DFT results

Calculations on LaYCF (R-3m) (4 + 4 superlattice) with PBEsol yield a theoretical density of 6.197 g/cm³, a mean nearest-neighbour distance of 2.523 Å, an a-axis length of 3.622 Å, a lattice constant c of 73.25 Å, an average distance d_avg from La to the 6 nearest atoms of 2.682 Å and an average distance d_avg from Y to the 6 nearest atoms of 2.509 Å.